Computed values

tetragonal FeSb2O4 (space group #135)
functional: r2SCAN0
remark: in its own antiferromagnetic order
total magnetic moment per atom: 0.00 μB/atom